First-principles data

Task: estimate the r²SCAN result for C on Si's site next to Ge on Si's site in alpha-quartz SiO2 [P3221] (charge 0, atom: C with 4 O at 1.39 to 1.41 Å, part of the defect).
Answer: net Bader charge on C in the ground state 2.31 e

Q: What does r2SCAN on r2SCAN+rVV10 geometries give for a C atom (bonded to 2 H, C and Ru; one of 2 alike) of intact adsorbed tricarbonyl(2,3-dimethylbutadiene)ruthenium on pristine ruthenium (0001) substrate (adsorbate coverage of 0.99 per nm²) (remark: at best metastable, as a reacted form is lower; a charge-transfer final state, so the main line may lie higher)?
A: The Bader charge on C in the core-hole state, including the charge of the hole is -1.19 e and the change in adsorbate Bader electron population from the ground state to the core-hole state (overestimates electron transfer) is 0.80.

Task: estimate the r2SCAN on r2SCAN+rVV10 geometries result for a C atom (bonded to H and 2 C) of intact adsorbed hexafluoroacetylacetone (enol) on clean α-Al2O3(0001) (adsorbate coverage of 0.73 per nm²) (remark: at best metastable, as a reacted form is lower; a bond of the surface opens).
Answer: net Bader charge of the carbon atom in the ground state 0.21 e, Bader charge on C in the core-hole state, including the charge of the hole -1.19 e and change in adsorbate Bader electron population from the ground state to the core-hole state (overestimates electron transfer) 0.17

Task: estimate the r²SCAN result for C substituting for N in β-Si3N4 (charge -1, on the N site with 3 Si at 1.73 to 1.74 Å, atom: C with 3 Si at 1.73 to 1.74 Å, part of the defect).
Answer: net Bader charge on C in the ground state -2.77 e

Task: estimate the r2SCAN on r2SCAN+rVV10 geometries result for a C atom (in C5H5Ru; bonded to H, 2 C and Ru; one of 5 alike) of the adsorbed product of the step RuCp2 → Ru(C5H5)* + C5H5* on bare Ir(111) (coverage 0.98 per nm²) (remark: the product may have lower forms).
Answer: net Bader charge of the carbon atom in the ground state -0.19 e, Bader charge on C in the core-hole state, including the charge of the hole -1.24 e, change in adsorbate Bader electron population from the ground state to the core-hole state (overestimates electron transfer) 0.88 and peak-to-peak variation of the initial-state carbon 1s shift among like atoms 0.06 eV

Task: estimate the r²SCAN result for a C interstitial defect in Nb [#229] (lowest-energy site, C coordinated by 6 Nb).
Answer: q_Bader(C) -1.82 e and carbon atomic volume V from Bader partitioning 10.7 Å^3

Q: What does r2SCAN on r2SCAN+rVV10 geometries give for a C atom (bonded to 2 H, C and S) of intact adsorbed EtSH on bare Si(100), with buckled dimers (p(2×2)) (coverage 0.85 per nm²) (remark: at best metastable, as a reacted form is lower; less sure, as electrons probably drifted into a level that the hole pulls down)?
A: The Bader charge on C in the core-hole state, including the charge of the hole is -1.10 e and the change in adsorbate Bader electron population from the ground state to the core-hole state (overestimates electron transfer) is 0.34.

Task: estimate the r2SCAN on r2SCAN+rVV10 geometries result for a C atom (bonded to 3 H and Si; one of 3 alike) of intact adsorbed SiMe3(NMe2) on pristine surface of amorphous InGaZnO4 (adsorbate coverage of 0.86 per nm²) (remark: one small patch, and a learned potential made the glass).
Answer: net Bader charge of the carbon atom in the ground state -0.80 e, Bader charge on C in the core-hole state, including the charge of the hole -1.43 e, change in adsorbate Bader electron population from the ground state to the core-hole state (overestimates electron transfer) 0.09 and peak-to-peak variation of the initial-state carbon 1s shift among like atoms 0.28 eV